| Crystal | Space group | System | Theory | Remark | Result | measured |
|---|---|---|---|---|---|---|
| zinc-blende GaSb | F-43m | (110) surface, 6.6 Å film | GGA-PBE | - | mean distance to the nearest neighbour 2.683 Å; distance between the film's outermost nuclei 4.905 Å; shortest distance between two atoms 2.670 Å | - |
| Ti5Ge3 | P63/mcm | - | PW91 | - | density of states within about 0.4 eV of the Fermi level 0.721 states/eV per atom | - |
| LiNbO3-type LiTaO3(11-20) surface | - | 5.1 Å film | GGA-PBEsol | - | ionization potential 6.35 eV | - |
| orthorhombic HfSi2(100) surface | Fddd | 5.0 Å film | GGA-PBE | doubtful: it includes the strain energy of another functional's geometry | surface energy 1.82 J/m² | - |
| CsRbAu2Se2 | - | (010)-oriented film, about 11 Å thick (on the ordered crystal's own axes), with Ag for the outermost Rb | HSE06@PBE | - | electron affinity 3.28 eV | - |
| cubic Be4SeS3 | P-43m | - | GGA-PBE | - | mean electronic relative permittivity 5.445; long-wavelength refractive index (mean over directions) 2.333; birefringence (extraordinary less ordinary index) 0.000 | - |
| 3C-SiC | - | carbon-site phosphorus (PC), 1 in 27 | GGA-PBE | - | theoretical widest gap near the Fermi level 1.239 eV; theoretical gap between filled and empty levels 0.000 eV | undoped SiC (3C, F-43m): band gap = 2.39 eV (298 K) |
| AlB2-type HfB2(11-20) surface | - | 7.8 Å film | GGA-PBEsol | - | surface energy 3.99 J/m² | - |
| cubic SnZn3Hf4O12 | Im-3 | - | GGA-PBEsol | - | volume 11.8 Å³ per atom | - |
| Pd6AlBBi | P-6 | neutral Pd vacancy (10-fold site), 27-atom cell | r2SCAN meta-GGA | - | largest shift of a host atom 0.307 Å | - |
| TiGeSi | P2/c | (001) surface, 4.3 Å film | r2SCAN meta-GGA | - | theoretical band gap 0.00 eV | - |
| BiSbSe3 | R3m | sheet, 3 layers | HSE06 hybrid DFT | doubtful | electron affinity 4.93 eV | - |
| monoclinic K2SbNbO6 | Pm | neutral oxygen vacancy defect (VO) (site 5 of 5), 30-atom cell | GGA-PBEsol | - | theoretical widest gap near the Fermi level 0.266 eV; theoretical gap between filled and empty levels 0.266 eV | - |
| TiRuSi | - | (001) film, about 7 Å thick (on the ordered crystal's own axes) | DFT-LDA | - | density of states within about 0.2 eV of the Fermi level 1.067 states/eV per atom | - |
| rock-salt SrS(001) surface | - | 11.8 Å film | r2SCAN meta-GGA | - | electron affinity 1.89 eV | - |
| tetragonal SnSiO4(100) surface | P-42_1m | 6.8 Å film | DFT-LDA | - | electron affinity 6.06 eV | - |
| zinc-blende CdSe | F-43m | (110) surface, 8.6 Å film | PBEsol+D3(BJ) | - | ionization potential 5.71 eV | CdSe (wurtzite, P63mc): ionisation energy = 6.62 eV ((110) face, photothreshold) |
| tetragonal MnFeCo(100) surface | I4mm | 5.6 Å film | GGA-PBEsol | doubtful | density of states within about 0.2 eV of the Fermi level 1.210 states/eV per atom; largest spin moment on one atom 3.679 μB | - |
| rhombohedral Al7Te10 | R32 | - | MACE-MPA-0 (machine-learned potential) | - | formation energy -0.47 eV per atom | - |
| tetragonal Fe2CoPd(110) surface | P4/mmm | 7.8 Å film | BLYP | - | net magnetic moment 1.97 μB per atom | - |
| trigonal CdZn2O3 | P3m1 | zinc-site gallium (GaZn) (site 1 of 2), 1 in 8 | MACE-MPA-0 (machine-learned potential) | - | substitution energy -0.90 eV | - |
| cubic LiCuTi4S8 | F-43m | - | r2SCAN meta-GGA | - | energy of mixing from LiTi2S4 and CuTi2S4 in the Fd-3m structure 4.972 meV/atom | - |
| NiAs-type NiBi | P63/mmc | Pb substituting for Bi, 1 in 16 | GGA-PBE | doubtful: it includes the strain energy of another functional's geometry | substitution energy 0.19 eV | - |
| monoclinic WMoSi4(100) surface | C2/m | 4.1 Å film | GGA-PBE | - | density of states within about 0.2 eV of the Fermi level 0.768 states/eV per atom | - |